Simulation summary

- Ti5Si2Te in I4/mcm, no. 140: r2SCAN meta-GGA permittivity at 633 nm (ε1) 2.3, permittivity at 633 nm (ε2) 17
- LaAu7Zn5 in Imm2, no. 44: r2SCAN meta-GGA permittivity at 633 nm (ε1) -16, permittivity at 633 nm (ε2) 19
- Ca2Pt3Al9 in Cmcm: r2SCAN meta-GGA permittivity at 633 nm (ε1) 19, permittivity at 633 nm (ε2) 24
- ordered Mg0.2Zn0.8Au in P4/mmm, no. 123: r2SCAN meta-GGA permittivity at 633 nm (ε1) -18, permittivity at 633 nm (ε2) 16
- ZrNiIn5 in P4/mmm, no. 123: r2SCAN meta-GGA permittivity at 633 nm (ε1) 2.0, permittivity at 633 nm (ε2) 24
- La7Bi3N2 in I4/mmm: r2SCAN+rVV10 permittivity at 633 nm (ε1) 5.8, permittivity at 633 nm (ε2) 6.0
- Sc2Pd8Au in C2/m, no. 12: r2SCAN meta-GGA permittivity at 633 nm (ε1) -2.5, permittivity at 633 nm (ε2) 23
- Ti5CoZn4 in P4/mmm: r2SCAN meta-GGA permittivity at 633 nm (ε1) 2.0, permittivity at 633 nm (ε2) 20
- Pt4GaSi in P4/mmm: r2SCAN meta-GGA permittivity at 633 nm (ε1) -7.3, permittivity at 633 nm (ε2) 24
- Sr3In3Ga8 in Immm, no. 71: r2SCAN meta-GGA permittivity at 633 nm (ε1) -6.7, permittivity at 633 nm (ε2) 25
- Ba2RhAu in Amm2, no. 38: r2SCAN meta-GGA permittivity at 633 nm (ε1) 2.4, permittivity at 633 nm (ε2) 15
- Y5AuAl4 in P4/mmm: r2SCAN meta-GGA permittivity at 633 nm (ε1) -2.9, permittivity at 633 nm (ε2) 28